Compound & Symmetry & System & Functional & Remark & Result & experiment \\
\hline
GeSi₃ & R3m, #160 & neutral Si_{Ge} defect, 28-atom cell, Si-rich & PBE & - & formation energy 0.00 eV & - \\
SnLiKN₂ & P4̄m2, #115 & - & PBEsol & doubtful & static dielectric constant ε0 10.7 & - \\
ReAgO₄ & I4₁/a, #88 & (001)-oriented surface, 11.6 Å film & rSCAN & - & conduction band minimum below the vacuum level 5.22 eV & - \\
AlZn₂Ni₃ & P4/mmm, #123 & (101)-oriented surface, 5.3 Å film & PBE & - & surface formation energy 1.78 J m-2 & - \\
3R-AlCuO₂ & - & Ge_{Al} defect, under +0.8% of biaxial strain in the (0001) plane, 1 in 7 & PBEsol & - & theoretical largest Eg near the Fermi energy 1.318 eV; theoretical E_LUMO − E_HOMO 0.000 eV & - \\
B2 ZnTi & Pm3̄m, #221 & neutral V_{Ti} defect, 32-atom cell, Zn-rich & MACE-MPA-0 (machine-learned potential) & - & formation energy 1.25 eV & - \\
AlB2N3 & Cc & (010) surface, 12.1 Å film & HSE06@PBE & - & theoretical lowest direct bandgap 3.866 eV & - \\
In7Sb7S7PTe13 & R3 & - & rVV10 & - & theoretical E_LUMO − E_HOMO 0.000 eV & - \\
ZrHfO₄ & Pmmn, #59 & - & PBE & - & theoretical lowest direct bandgap 4.277 eV & - \\
orthorhombic ZnSiN₂ & Pna2₁, #33 & - & PBE+D3(BJ) & - & volume per atom 10.4 Å3/atom & - \\
Pb₃SnCs₄F₁₂ & Im3̄m, #229 & - & SevenNet-0 (machine-learned potential) & doubtful: the cell and its end members may not have kept one structure & enthalpy of mixing ΔH_mix from the Pm3̄m end members CsPbF₃ and CsSnF₃ -0.808 meV atom⁻¹ & - \\
SiO₂ & Pna2₁, #33 & (100)-oriented surface, 5.1 Å film & LDA & doubtful: it includes the strain energy of another functional's geometry & surface formation energy 0.89 J m-2 & SiO2 (amorphous): mean surface energy = 0.26 J/m² (siloxane (Si-O-Si) surface) \\